First-principles data

| Formula | Space group | System | Functional | Remark | Result |
|---|---|---|---|---|---|
| cubic SiC | F-43m, cubic | C recoil, single 46.9 eV recoil event, 4 Si nearest neighbours, 184-atom supercell at 0 K, initial velocity ~3° from [-1-1-1] and 3° from the vector to one of those neighbours, aimed to miss the Si atom 1.9 Å ahead by 0.1 Å | r2SCAN molecular dynamics | - | distance of the struck atom from its site (at 24.18 fs) 1.43 Å; distance of the struck atom from its site (at 36.8 fs) 2.03 Å; distance of the struck atom from its site (at 54.84 fs) 1.84 Å; distance of the struck atom from its site (at 81.18 fs) 1.78 Å; distance of the struck atom from its site (at 120.77 fs) 0.44 Å; distance of the struck atom from its site (at 182.19 fs) 0.22 Å |
| sapphire (Al2O3) | - | Ir_Al, most stable geometry for each charge state | DFT-r2SCAN | not checked against measurements | relaxation volume (charge 0) 7.0 Å³; slope of the formation energy with tensile biaxial strain in the (001) plane (charge 0) -183 meV/%; slope of the formation energy with tensile strain under uniaxial stress along [100] (charge 0) -65 meV/% |
| the gas-phase silylation SiF4 + Si2H6 → SiH3SiF3 + SiH3F | - | - | ωB97M-V//ωB97X-D3(BJ) | - | Eckart tunneling factor at the highest transition state (100 °C) 1; Eckart tunneling factor at the highest transition state (200 °C) 1; Eckart tunneling factor at the highest transition state (300 °C) 1; Eckart tunneling factor at the highest transition state (400 °C) 1 |
| amorphous InGaZnO4 with 6.9 OH per nm² | - | Si atom (in H8NSi3; bonded to 3 H and N; one of 2 alike) of reacted trisilylamine (split into H8NSi3 (on O) and H (on Ga)), coverage 0.86 per nm² | r2SCAN on r2SCAN+rVV10 geometries | one small patch, and a learned potential made the glass; the surface is metastable, as it has a lower form; other products may be lower | Bader charge of Si (ground state) 2.73 e; Bader charge of Si (with the core hole, counting its charge) 2.09 e; adsorbate's gain of Bader electrons with the core hole (which overstates the charge transfer) 0.10; range of the initial-state Si 2p3/2 shifts over the like atoms (highest less lowest) 0.08 eV |
| H2/Mo(110), clean surface | - | non-dissociative adsorption, θ = 0.89 nm⁻² | vdW-DF2 | the same calculation in r2SCAN+rVV10 missed its lab check; at best metastable, as a reacted form is lower in r2SCAN+rVV10 | adsorption energy (negative if bound) -0.14 eV |
| gaseous RuF3Cl | - | name: chlorotrifluororuthenium | binary-encounter-Bethe (BEB) theory on Hartree-Fock orbitals with an ωB97M-V threshold | not checked against measurements; its ionization threshold is unsure; Hartree-Fock's electronic state may differ from DFT's; a ground state's spin is unsure | peak total electron-impact ionization cross section 8.95 Å²; electron energy at the peak of the ionization cross section 104 eV |
| CH3C(CH3)C(CH3)CH3* on Ru(0001) | - | - | RPBE//rev-vdW-DF2 | the same calculation in rev-vdW-DF2 missed its lab check | adsorption energy (negative if bound) 0.68 eV; formation energy (against CH4(g) and H2(g)) 5.91 eV |
| Mo2C | Pbcn | Cu migration by the vacancy mechanism, on Mo's site, paired with a vacancy of Mo, axes a < c < b, rich limits set by the pure elements or spontaneous vacancies, ignoring other compounds | optB86b-vdW on r2SCAN geometries | the same calculation in r2SCAN missed its lab check; diffusion in real samples may be far faster | activation energy of diffusion with equilibrium vacancies (Mo-rich) 5.26 eV; activation energy of diffusion with equilibrium vacancies (C-rich) 4.98 eV |
| aqueous-phase reaction in which H2O2 oxidizes the Si-H bond of a SiH2(GeH3)-H cluster used to model SiGe | - | explicit solvation by 3 extra waters, 1 molar etchant, oxidation in more than one elementary step | ωB97M-V/SMD//B3LYP-D4 | this method missed its lab check | electronic energy of the reactant complex relative to the separated reactants -17.4 kJ/mol; electronic energy of the first transition state relative to the separated reactants (Si-O forms and 2 H transfers) 57.5 kJ/mol; electronic energy of the intermediate relative to the separated reactants (adduct) 56.5 kJ/mol; electronic energy of the second transition state relative to the separated reactants (H-O forms, Si-H breaks and O-O breaks) 102.5 kJ/mol; electronic energy of the product complex relative to the separated reactants -447.9 kJ/mol |
| tetragonal LaB2C2 | P4/mbm, tetragonal | after r2SCAN structural relaxation | PBEsol + Boltzmann transport with a constant relaxation time | the same calculation in r2SCAN missed its lab check on Hall coefficients for a constant mean free path | ordinary weak-field Hall coefficient at 295 K (negative if electron-like) (field along a) -2.49 ×10⁻¹⁰ m³/C; ordinary weak-field Hall coefficient at 295 K (negative if electron-like) (field along c) -3.32 ×10⁻¹⁰ m³/C; ordinary weak-field Hall coefficient at 295 K (negative if electron-like) (averaged over directions) -2.76 ×10⁻¹⁰ m³/C |
| dissociation of adsorbed CHCHCHC into adsorbed CHCHCH and adsorbed C on the Si-terminated (112) surface of tetragonal MoSi2 | - | - | optB88-vdW//rev-vdW-DF2 | not checked against measurements; the surface itself rearranges | reaction energy (each species adsorbed separately) 1.08 eV |
| pair of neutral Kr and In atoms in vacuum | - | for the lowest-energy unrestricted determinant found | scalar-relativistic ωB97M-V | unlike r2SCAN's | net number of unpaired spins (0.6 Å apart) 1; net number of unpaired spins (0.7 Å apart) 1 |
| β-Ga2O3 | - | N_O, charge +2, spin 1/2, on the O site with 3 Ga at a mean 1.91 Å, about C1 symmetry, nucleus: N with 1 O at 1.35 Å and 2 Ga at 1.95 to 2.10 Å, part of the defect and with the most spin | PBEsol on HSE06 geometries | - | isotropic ¹⁴N hyperfine coupling a 21.1 MHz; axial ¹⁴N hyperfine coupling b (A∥ = a + 2b) 32.2 MHz; quadrupole coupling eQVzz/h of ¹⁴N -4.61 MHz; net spin on the atom (in its Voronoi cell) 0.625 electrons |
| the gas-phase reaction CH3C(CH3)NC(CH3)O → CH3C(CH3)NCO + CH3 | - | - | ωB97M-V//PBE0-D3(BJ) | - | reaction enthalpy at 298 K 312.9 kJ/mol |
| amorphous SiO2 film surface with an areal OH density of 4.1/nm² | - | reaction [C4H10O2Si]H* + Ru(EtCp)2 → [C4H10O2Si]Ru(EtCp)* + EtCpH (Ru(EtCp)2 = bis(ethylcyclopentadienyl)ruthenium) at a full inhibitor layer of butyltrihydroxysilane (bound by Si(nBu)(OH)3 + H* → SiC4H11O2* + H2O; 2.8 per nm²), 10 Pa gas pressure, 1.45 nm² cell | transition-state theory on ωB97M-V//r2SCAN+rVV10 | not checked against measurements; one patch of a glass that a learned potential made; the slab has a lower form; with estimated vibrations | Arrhenius activation energy of the reaction from the adsorbed state (250 °C) 2.29 eV; log10 of the rate constant of the reaction from the adsorbed state in s⁻¹ (250 °C) -11.0; log10 of the reverse rate constant in s⁻¹ (250 °C) 4.8; Arrhenius activation energy of desorption of the gaseous product (250 °C) 1.35 eV; log10 of the rate constant of desorption of the gaseous product in s⁻¹ (250 °C) 4.7; log10 of the reaction probability per collision (250 °C) -20.6 |
| reaction NbO(OH)2(g) + e⁻ → NbO(OH)(g) + OH⁺(g) + 2e⁻ | - | - | ωB97M-V//ωB97X-D3(BJ) | not checked against measurements | thermochemical threshold energy at 0 K 18.31 eV |
| Pca2_1 HfO2 (010) slab in vacuum (6 cation layers) | - | top and bottom surfaces each losing 2 O per 26 Å² cell and gaining 2 F per O lost, polar direction c | LDA on r2SCAN+rVV10 geometries | not checked against measurements | surface energy (mean of both faces, relative to the crystal and free HF and H2O at 0 K) -1.10 J/m2; energy relative to the bulk monoclinic (P21/c) phase and free HF and H2O at 0 K -252.8 meV per cation; energy of the crystal that it was cut from relative to the bulk monoclinic (P21/c) phase 48.6 meV per cation; energy change from the bare film (per O replaced by 2 F, taking up HF and giving off H2O, negative if favorable) -2.655 eV; magnitude of the difference between its faces' vacuum levels 0.00 eV |
| pair of neutral Ar and Tc atoms in vacuum | - | for the lowest-energy unrestricted determinant found | scalar-relativistic Hartree-Fock | unlike r2SCAN's | net number of unpaired spins (0.35 Å apart) 1; net number of unpaired spins (0.4 Å apart) 1; net number of unpaired spins (1.8 Å apart) 5 |
| cubic Sn2Ir | Fm-3m, cubic | after r2SCAN structural relaxation | HSE06 + Boltzmann transport with a constant relaxation time | the same calculation in r2SCAN missed its lab check on Hall coefficients for a constant mean free path | ordinary weak-field Hall coefficient at 295 K (negative if electron-like) 2.51 ×10⁻¹⁰ m³/C |
| gas-phase reaction TaCl5 + H2 → TaHCl4 + HCl | - | - | PBE0-D3(BJ) | not checked against measurements | reaction enthalpy at 298 K 107.5 kJ/mol; reaction entropy at 298 K and 1 bar 39 J/(mol K) |
| gas-phase reaction SiMe3(NHSiMe3) + NH3 → SiMe2(NH2)(NHSiMe3) + CH4 | - | - | ωB97M-V//PBE0-D3(BJ) in PySCF | - | reaction enthalpy at 298 K -67.2 kJ/mol |
| arsenic grain-boundary diffusion along the CSL Σ5 (210)[001] symmetric tilt boundary in face-centred cubic copper | - | - | DFT-PBEsol | the same calculation in r2SCAN missed its lab check; may depend on the cell's width | migration barrier of the pair of substitutional As and a vacancy on Cu sites (along [1-20]) 0.67 eV |
| a shorted capacitor of tetragonal (P4mm) PbTiO3 (001) between SrO-ended SrRuO3(001) electrodes | - | 17 cation planes thick, ending in TiO2, cubic perovskite SrRuO3 strained to fit the film, abrupt single-domain model, with Al in place of all the outermost cations at its top interface, polarized toward the top interface, at the interface that the polarization points toward | r2SCAN+rVV10 | not checked against measurements | areal density of contacts from the film's Al to the electrode's Sr 26.6 per nm²; shortest length of contacts from the film's Al to the electrode's Sr 3.29 Å; mean length of contacts from the film's Al to the electrode's Sr 3.29 Å; areal density of contacts from the film's Pb to the electrode's Sr 6.6 per nm²; shortest length of contacts from the film's Pb to the electrode's Sr 3.48 Å; mean length of contacts from the film's Pb to the electrode's Sr 3.48 Å |
| N diffusion into the Si-terminated C54-TiSi2(111) surface | - | axes a < b < c, 1.5 N atoms/nm², from its most stable site on the surface to that up to 2.15 Å deep | RPBE on rescaled rev-vdW-DF2 geometries | not checked against measurements; the clean surface is partly reconstructed | overall barrier (without zero-point energy) 1.17 eV |